Nb3Rh (Pm-3n), Sn substituting for Rh, 1 in 8
functional: TM
remark: doubtful: it includes the strain energy of another functional's geometry
substitution energy: 0.22 eV

W₂SnS₅Te (Cm)
functional: r²SCAN+rVV10
hole mass (harmonic mean over directions): 0.527 m_e

Ti₂C (dititanium carbide) (Pnma), (100) facet, 14.9 Å thick layer
functional: BEEF-vdW
density of states within about 0.2 eV of the Fermi level: 0.835 states/eV per atom

MgCeCu₂(101̄0) surface (P6₃/mmc), 11.8 Å thick layer
functional: DFT (PBEsol)
mean distance to the nearest neighbour: 2.649 Å
distance between the film's outermost nuclei: 10.32 Å
shortest distance between two atoms: 2.441 Å